formula	space group	system	theory	remark	substitution energy E<sub>sub</sub> [eV]
alpha-lithium antimonide	-	Cd-for-Li substitution (CdLi) (9-fold site), 1 of 18 replaced	DFT-PBEsol	-	1.22
NbWMo2Se8	Pmm2	Sb substituting for Se (site 1 of 4), 1 in 16	rev-vdW-DF2	-	1.90
Remeika phase La<sub>3</sub>Co<sub>4</sub>Sn<sub>13</sub>	-	In-for-Sn substitution (InSn) (12-fold site), 1 of 26 replaced	DFT-PBEsol	-	0.08
hexagonal gallium nitride	-	Sn-for-Ga substitution (SnGa), 1 of 18 replaced	DFT-PBEsol	-	2.96
In<sub>4</sub>BAs<sub>2</sub>Sb<sub>3</sub>	#8	Pb-for-In substitution (PbIn) (next to 4 Sb), 1 of 12 replaced	DFT-PBE	doubtful: it includes the strain energy of another functional's geometry	0.81
ZrNi<sub>4</sub>Zn	#216	Hf-for-Zr substitution (HfZr), 1 of 4 replaced	DFT-PBEsol	-	-0.02
MoAlSi	#153	Sn-for-Al substitution (SnAl), 1 of 9 replaced	DFT-PBEsol	-	1.17
4Hc-tantalum diselenide	-	Cl-for-Se substitution (ClSe) (site 2 of 4), 1 of 24 replaced	PBE+D3(BJ)	-	-0.75
MgZnAl<sub>4</sub>S<sub>8</sub>	#119	Ni-for-Al substitution (NiAl), 1 of 8 replaced	DFT-PBEsol	-	2.56
Hg4Te3S	P-43m	P substituting for Te, 1 in 12	DFT-PBEsol	-	0.83
Sc<sub>3</sub>B<sub>5</sub>As<sub>8</sub>	#6	Se-for-As substitution (SeAs) (site 8 of 8), 1 of 16 replaced	PBE+rVV10L	doubtful: it includes the strain energy of another functional's geometry	-0.60
GeBi<sub>2</sub>Sb<sub>2</sub>Te<sub>7</sub>	#164	I-for-Te substitution (ITe) (next to 3 Ge and 3 Sb), 1 of 21 replaced	rev-vdW-DF2	-	-0.10
Ge<sub>5</sub>SiN<sub>8</sub>	#166	Bi-for-Ge substitution (BiGe) (4-fold site), 1 of 10 replaced	AM05	doubtful: it includes the strain energy of another functional's geometry	4.17
rhombohedral bismuth ferrite	#161	Co-for-Fe substitution (CoFe), 1 of 6 replaced	r2SCAN+rVV10	doubtful: it includes the strain energy of another functional's geometry	1.54
AgSe	#216	Cd-for-Ag substitution (CdAg), 1 of 16 replaced	SevenNet-0 (machine-learned potential)	-	-1.63
Cu<sub>5</sub>ZnS<sub>4</sub>Te<sub>2</sub>	#156	Bi-for-Te substitution (BiTe) (5-fold site), 1 of 6 replaced	DFT-PBE	-	0.47
Rb2BrI	P4/mmm	S substituting for I, 1 in 8	PW91	-	2.67
Si<sub>8</sub>C<sub>5</sub>Ge<sub>3</sub>	#81	B-for-C substitution (BC) (site 4 of 4), 1 of 10 replaced	TPSS	doubtful: it includes the strain energy of another functional's geometry	0.26
hafnium silicate (HfSiO<sub>4</sub>)	#216	Al-for-Hf substitution (AlHf), 1 of 4 replaced	DFT-PBEsol	doubtful	4.04
Ag<sub>2</sub>InGaTe<sub>4</sub>	#82	Sn-for-Ga substitution (SnGa), 1 of 5 replaced	DFT (r2SCAN)	-	1.13
HfTiN2	P4/mmm	H substituting for N (next to 4 Hf and 2 Ti), under +2% of biaxial strain in the (001) plane, 1 in 16	PET-OMat-S (machine-learned potential)	-	3.16
hexagonal pentatantalum trisilicide	-	Nb-for-Ta substitution (NbTa) (8-fold site), 1 of 20 replaced	DFT-PBE	doubtful: it includes the strain energy of another functional's geometry	-0.12
MgZnO<sub>2</sub>	#156	P-for-O substitution (PO) (next to 3 Mg and 1 Zn), 1 of 18 replaced	SevenNet-l3i5 (machine-learned potential)	-	6.02
HgZn<sub>5</sub>S<sub>3</sub>Se<sub>3</sub>	#156	Cu-for-Zn substitution (CuZn) (site 1 of 5), 1 of 15 replaced	DFT-PBEsol	-	1.44